Calculated properties

TaOI₂ (space group C2/m, no. 12) (at 600 K) was studied in r2SCAN+rVV10, where its frequency below which heat is carried (50%) equals 64 cm-1 and its frequency below which heat is carried (90%) equals 238 cm-1.
olivine MnFeSiO₄ (at 600 K) was studied in r2SCAN+U, where its frequency below which heat is carried (50%) equals 76 cm-1 and its frequency below which heat is carried (90%) equals 320 cm-1.
V₂P₄S₁₃ (space group P-1, no. 2) (at 300 K) was studied in r2SCAN+rVV10, where its frequency below which heat is carried (50%) equals 31 cm-1 and its frequency below which heat is carried (90%) equals 136 cm-1.
Within r2SCAN+U, Ba₄NiO₆ (space group R-3c, no. 167) (at 600 K) is found to have a frequency below which heat is carried (50%) of 43 cm-1 and a frequency below which heat is carried (90%) of 179 cm-1.
NbNiGa (space group F-43m) (at 300 K) was studied in DFT (r2SCAN), where its frequency below which heat is carried (50%) equals 115 cm-1 and its frequency below which heat is carried (90%) equals 205 cm-1.
CdZnSe₂ (space group Pmn2₁, no. 31) (at 300 K) was studied in r2SCAN+rVV10, where its frequency below which heat is carried (50%) equals 31 cm-1 and its frequency below which heat is carried (90%) equals 94 cm-1.
copper tungstate (CuWO₄) (space group P-1, no. 2) (at 300 K) was studied in DFT (r2SCAN), where its frequency below which heat is carried (50%) equals 45 cm-1 and its frequency below which heat is carried (90%) equals 177 cm-1.
Within DFT (r2SCAN), SrSi₇N₁₀ (space group Pc, no. 7) (at 300 K) is found to have a frequency below which heat is carried (50%) of 266 cm-1 and a frequency below which heat is carried (90%) of 550 cm-1.
Within DFT (r2SCAN), half-Heusler YAuSn (space group F-43m, no. 216) (at 300 K) is found to have a frequency below which heat is carried (50%) of 37 cm-1 and a frequency below which heat is carried (90%) of 110 cm-1.
LiLa(CN₂)₂ (space group P2₁/m, no. 11) (at 600 K) was studied in DFT (r2SCAN), where its frequency below which heat is carried (50%) equals 64 cm-1 and its frequency below which heat is carried (90%) equals 199 cm-1.
Within DFT (r2SCAN), Th3P4-type hafnium(IV) nitride (at 300 K) is found to have a frequency below which heat is carried (50%) of 92 cm-1 and a frequency below which heat is carried (90%) of 215 cm-1.
Within r2SCAN+rVV10, Al₂SbAs (space group P-4m2, no. 115) (at 300 K) is found to have a frequency below which heat is carried (50%) of 60 cm-1 and a frequency below which heat is carried (90%) of 112 cm-1.
Within DFT (r2SCAN), Mg₂ZnO₃ (space group Cc, no. 9) (at 300 K) is found to have a frequency below which heat is carried (50%) of 79 cm-1 and a frequency below which heat is carried (90%) of 222 cm-1.
Within r2SCAN+rVV10, K2YbMgBi2 (space group P-4m2) (at 600 K) is found to have a frequency below which heat is carried (50%) of 24 cm-1 and a frequency below which heat is carried (90%) of 54 cm-1.
Within r2SCAN+rVV10, Cd₂Sn₂SbAs₃ (space group C2, no. 5) (at 300 K) is found to have a frequency below which heat is carried (50%) of 27 cm-1 and a frequency below which heat is carried (90%) of 76 cm-1.
Within r2SCAN+rVV10, Nb₂PdSe₂S₄ (space group C2/m, no. 12) (at 300 K) is found to have a frequency below which heat is carried (50%) of 52 cm-1 and a frequency below which heat is carried (90%) of 145 cm-1.